[DFT (LDA)] tetragonal Sr3Ca4Zn (P4/mmm, tetragonal), (110) facet, 8.2 Å thin film: work function Φ = 1.48 eV
[DFT-PBEsol] orthorhombic YZn2Sn2 (Cmcm, orthorhombic), (001) facet, 8.6 Å thin film: surface formation energy = 0.98 J m⁻²
[DFT-r2SCAN] Ba5Sr2, (11-20)-cut slab, around 10 Å thick, {110} surface in the parent cubic setting, substitutional La on the outermost Ba sites: electronic DOS in a window of about ±0.2 eV centered on the Fermi energy = 1.423 states/eV per atom
[MS1] tetragonal NiCuZnAl (P4mm, tetragonal), Pb-on-Al substitution, substitution level 1/8 (remark: doubtful: it includes the strain energy of another functional's geometry): substitutional energy = 2.76 eV